According to r²SCAN, trigonal Si5C (space group P3m1) has an electronic DOS in a window of about ±0.2 eV centered on the Fermi energy of 0.067 states/eV per atom.

According to r2SCAN+D3(BJ), Sr2AgGa (space group Amm2) has an electronic DOS in a window of about ±0.2 eV centered on the Fermi energy of 0.741 states/eV per atom and an average band velocity magnitude at E_F of 4.212 10⁵ m/s.

At the BEEF-vdW level, hexagonal WTaSi2 (space group P-6m2) shows an electronic DOS in a window of about ±0.2 eV centered on the Fermi energy of 0.503 states/eV per atom and an average band velocity magnitude at E_F of 4.583 10⁵ m/s.

According to r²SCAN, rhombohedral WV2C2 (space group R-3m) has an electronic DOS in a window of about ±0.2 eV centered on the Fermi energy of 0.701 states/eV per atom.